Computed values

Compound  Symmetry  System  Theory  Remark  Defect formation energy [eV]
AlBNP  Pmc2<sub>1</sub>  neutral V<sub>Al</sub>, pure-element reservoirs, 64-atom supercell  r2SCAN  -  4.4
InNi<sub>3</sub>Sn<sub>5</sub>  P6/mmm  neutral N<sub>i</sub>, pure-element reservoirs, 27-atom supercell  SOGGA11  doubtful: it includes the strain energy of another functional's geometry  1.7
MoS<sub>5</sub>Te<sub>3</sub>W<sub>3</sub>  Pm  neutral V<sub>Te</sub> (site 2 of 3), pure-element reservoirs, 24-atom supercell  TM  doubtful: it includes the strain energy of another functional's geometry  2.4
Ir<sub>3</sub>Ni<sub>5</sub>Si<sub>8</sub>  Cm  neutral V<sub>Ir</sub> (6-fold site), pure-element reservoirs, 32-atom supercell  LDA  doubtful: it includes the strain energy of another functional's geometry  2.6
PbGeP2O8  C2/c  neutral P-on-Ge antisite, 48-atom cell, from the pure elements  LDA  doubtful: it includes the strain energy of another functional's geometry  1.7
CuGe  P6<sub>3</sub>/mmc  neutral V<sub>Ge</sub>, 32-atom supercell, Ge-rich conditions  PET-OMat-S (machine-learned potential)  -  1.0
NiP<sub>2</sub>Si  P-4m2  neutral V<sub>Si</sub>, pure-element reservoirs, 32-atom supercell  SOGGA  doubtful: it includes the strain energy of another functional's geometry  3.0
FeCl4  Cmmm  neutral Fe vacancy, 40-atom cell, Fe-rich  r2SCAN+rVV10  doubtful: it includes the strain energy of another functional's geometry  4.0
AlAu<sub>3</sub>Ca<sub>2</sub>Ga<sub>4</sub>  P-4m2  neutral V<sub>Ca</sub>, pure-element reservoirs, 30-atom supercell  HSE06  doubtful: it includes the strain energy of another functional's geometry  3.3
LaPd<sub>2</sub>Y  P4/mmm  neutral Pd<sub>Y</sub>, pure-element reservoirs, 32-atom supercell  MACE-MPA-0 (machine-learned potential)  -  0.9
GaIn<sub>5</sub>N<sub>6</sub>  P2  neutral H<sub>i</sub>, pure-element reservoirs, 24-atom supercell  PBEsol+D3(BJ)  doubtful: it includes the strain energy of another functional's geometry  0.6
Au<sub>11</sub>BaZn  P-1  neutral N<sub>i</sub>, pure-element reservoirs, 26-atom supercell  r2SCAN  -  2.6
Rh<sub>6</sub>VZr  P4/mmm  neutral Rh<sub>V</sub>, pure-element reservoirs, 32-atom supercell  PBEsol  -  2.2
N<sub>5</sub>Ta<sub>4</sub>V  P-6m2  neutral vanadium-on-Ta antisite defect (site 2 of 2), pure-element reservoirs, 40-atom supercell  r2SCAN+D3(BJ)  -  0.2
Au<sub>4</sub>Ba<sub>2</sub>Ge<sub>3</sub>Mg  P-4m2  neutral Mg<sub>Au</sub> (site 3 of 3), pure-element reservoirs, 30-atom supercell  SevenNet-0 (machine-learned potential)  -  0.9
Ga<sub>2</sub>Mg<sub>3</sub>O<sub>8</sub>Sn  Cm  neutral V<sub>O</sub> (site 2 of 8), pure-element reservoirs, 28-atom supercell  LDA  doubtful: it includes the strain energy of another functional's geometry  4.9
AlPd<sub>3</sub>Zn<sub>2</sub>Zr<sub>3</sub>  Amm2  neutral V<sub>Zn</sub>, pure-element reservoirs, 27-atom supercell  PBEsol  doubtful: it relaxed to a cell whose proportions differ from the given one's by over 8%  2.1
C<sub>4</sub>Mo<sub>3</sub>W  Pmn2<sub>1</sub>  neutral V<sub>C</sub> (next to 4 Mo and 2 W), pure-element reservoirs, 32-atom supercell  PBEsol  -  2.6
NbMo3  P4/mmm  neutral Mo vacancy (next to 8 Mo), 32-atom cell, Nb-rich  HSE06  doubtful: it includes the strain energy of another functional's geometry  4.9
Cu<sub>7</sub>Sn  Fm-3m  neutral Cu<sub>Sn</sub>, 32-atom supercell, Sn-rich conditions  PET-MAD-S 1.6 (machine-learned potential)  -  -0.7
As<sub>2</sub>AuCs<sub>3</sub>K<sub>2</sub>  R-3m  neutral Au<sub>As</sub>, pure-element reservoirs, 32-atom supercell  HSE06  -  2.1
Mg<sub>2</sub>S<sub>4</sub>SeZn<sub>3</sub>  Imm2  neutral Zn<sub>S</sub> (site 4 of 4), pure-element reservoirs, 30-atom supercell  SevenNet-0 (machine-learned potential)  -  3.7
Na2AcSbTe4  P2/m  neutral Te-on-Sb antisite, 32-atom cell, from the pure elements  PBEsol  -  1.2
NbCo4Cu  F-43m  neutral Co-on-Nb antisite, 24-atom cell, from the pure elements  HSE06  doubtful: it includes the strain energy of another functional's geometry  -0.1
Rh<sub>5</sub>W  Amm2  neutral V<sub>Rh</sub> (site 2 of 5), 36-atom supercell, W-rich conditions  r2SCAN  -  1.8
strontium aluminum niobate  I4/m  neutral O<sub>i</sub>, pure-element reservoirs, 40-atom supercell  r2SCAN  doubtful  1.9
K<sub>2</sub>N<sub>4</sub>TiW  I-4  neutral V<sub>Ti</sub>, pure-element reservoirs, 40-atom supercell  HSE06  doubtful: it includes the strain energy of another functional's geometry  12.5
GeN<sub>4</sub>SiZr  I2<sub>1</sub>2<sub>1</sub>2<sub>1</sub>  neutral V<sub>N</sub> (4-fold site), pure-element reservoirs, 28-atom supercell  PBEsol  -  2.8
K<sub>3</sub>SeTaTe<sub>3</sub>  R3m  neutral V<sub>Ta</sub>, pure-element reservoirs, 32-atom supercell  HSE06  -  3.2
AlOSr<sub>3</sub>  Pm-3m  neutral V<sub>Al</sub>, pure-element reservoirs, 40-atom supercell  mBEEF  doubtful: it includes the strain energy of another functional's geometry  0.6
C<sub>4</sub>HfW<sub>2</sub>Zr  C2/m  neutral V<sub>C</sub> (next to 1 Hf, 3 W and 2 Zr), pure-element reservoirs, 32-atom supercell  r2SCAN  -  0.5
AuPtSc  I4mm  neutral V<sub>Au</sub>, pure-element reservoirs, 27-atom supercell  PBEsol  -  1.4